Calculated properties

Q: What does r²SCAN give for orthorhombic SrTeO3 (Pnma, no. 62)?
A: The distance to the next valence band is 0.01 eV.

Q: What does r²SCAN+rVV10 give for triclinic C15H13F2NO4 (P-1, no. 2)?
A: The distance to the next valence band is 0.31 eV.

Task: estimate the r²SCAN result for monoclinic Hg2VO7P (Cm, no. 8).
Answer: distance to the next valence band 0.56 eV

Task: estimate the r²SCAN result for monoclinic Rb3InSi5O14H2 (Cc, no. 9).
Answer: distance to the next valence band 0.00 eV

Q: What does r²SCAN+rVV10 give for rhombohedral K5HCl4 (R-3m, no. 166)?
A: The distance to the next valence band is 2.02 eV.

Task: estimate the r²SCAN+rVV10 result for tetragonal Rb2BrF (P4/nmm, no. 129).
Answer: distance to the next valence band 0.00 eV

Q: What does r²SCAN give for rhombohedral RhRbSeS (R3m, no. 160)?
A: The distance to the next valence band is 0.35 eV.

Task: estimate the r²SCAN result for ScIn2NpO8 (Cmmm).
Answer: distance to the next valence band 0.20 eV

Task: estimate the r²SCAN+rVV10 result for MgTlSb (Pnma).
Answer: distance to the next valence band 0.20 eV

Q: What does r²SCAN+rVV10 give for tetragonal PaRb2OCl5 (I4mm, no. 107)?
A: The distance to the next valence band is 0.04 eV.

Task: estimate the r²SCAN+rVV10 result for fluorite-type SrCl2 (Fm-3m, no. 225).
Answer: distance to the next valence band 0.23 eV

Q: What does r²SCAN give for monoclinic ZrHfO4 (P21, no. 4)?
A: The distance to the next valence band is 0.05 eV.

Q: What does r²SCAN give for Cu2In2Se3S (C2)?
A: The distance to the next valence band is 0.00 eV.

Q: What does r²SCAN give for monoclinic CuAsP (P21/c, no. 14)?
A: The distance to the next valence band is 0.26 eV.

Task: estimate the r²SCAN+rVV10 result for triclinic C15H9Br3N2O2 (P1, no. 1).
Answer: distance to the next valence band 0.03 eV

Q: What does r²SCAN+rVV10 give for YCuTe2 (P3m1)?
A: The distance to the next valence band is 0.00 eV.

Q: What does r²SCAN+rVV10 give for trigonal Rb3As2Br6Cl3 (P-3m1, no. 164)?
A: The distance to the next valence band is 0.76 eV.

Q: What does r²SCAN give for PbSnF6 (R-3)?
A: The distance to the next valence band is 1.41 eV.

Q: What does r²SCAN+rVV10 give for WS8Cl6 (P-1)?
A: The distance to the next valence band is 0.24 eV.

Task: estimate the r²SCAN result for LiCuTe (P4/nmm).
Answer: distance to the next valence band 0.00 eV

Task: estimate the r²SCAN+rVV10 result for monoclinic Tl2KRbI4 (P2/m, no. 10).
Answer: distance to the next valence band 0.10 eV

Q: What does r²SCAN give for KTP-type RbTiO5P?
A: The distance to the next valence band is 0.00 eV.

Q: What does r²SCAN+rVV10 give for NaTlCa2Cl8 (P2/m)?
A: The distance to the next valence band is 0.08 eV.

Q: What does r²SCAN give for Ra2HfSnO6 (Fm-3m)?
A: The distance to the next valence band is 0.00 eV.